Calculated properties

[BEEF-vdW] Pt2PdNi4 (space group C2/m, no. 12), AFM stacking of FM (010) layers: net spin moment = 0.00 Bohr magnetons per atom
[LDA] WV2O6 (space group C2, no. 5), ferromagnetic configuration: net spin moment = 0.38 Bohr magnetons per atom
[OFR2] FePt2Ga (space group I4/mmm, no. 139), uniaxially strained by +2% along [001], zero transverse strain: net spin moment = 0.84 Bohr magnetons per atom
[HSE06] Zn2V3MnO8 (space group R-3m, no. 166): net spin moment = 0.71 Bohr magnetons per atom
[PBEsol] ordered FeNi6In0.5Ga0.5 (space group I4/mmm, no. 139): net spin moment = 0.69 Bohr magnetons per atom
[N12] ZrMn2Zn3 (space group P4/mmm), -2% biaxial strain in the (001) plane: net spin moment = 0.00 Bohr magnetons per atom
[r²SCAN] Mo2RuNiSi2 (space group F-43m, no. 216): net spin moment = 0.32 Bohr magnetons per atom
[AM05] CoFe3Ni4 (space group P4/mmm, no. 123), [100]–[001] shear strain: +4.5%: net spin moment = 1.48 Bohr magnetons per atom
[AM05] FeCo4Ni3 (space group Pmm2, no. 25): net spin moment = 1.35 Bohr magnetons per atom
[r²SCAN] Co5NiCu (space group I4mm, no. 107): net spin moment = 1.42 Bohr magnetons per atom
[LDA] Hf2Mn4Al3 (space group P-3m1, no. 164), ferromagnetic configuration: net spin moment = 0.33 Bohr magnetons per atom
[PBEsol0] Li3UO4 (space group P2/c): net spin moment = 0.12 Bohr magnetons per atom
[optB88-vdW+SOC] Ni4Ag (space group I4/m): net spin moment = 0.41 Bohr magnetons per atom
[PBEsol] Cu2CoSnS4 (space group Fmm2, no. 42), uniaxially strained by -3% along [010], zero transverse strain: net spin moment = 0.00 Bohr magnetons per atom
[PBEsol] FeCo2Pt4Ni (space group P2/m, no. 10): net spin moment = 1.08 Bohr magnetons per atom
[PBEsol] C38-type MnAlGe, -0.75% isotropic strain within the (001) plane: net spin moment = 0.60 Bohr magnetons per atom [expt.: unstrained MnAlGe (Cu2Sb type, P4/nmm): saturation moment per atom = 0.567 μB]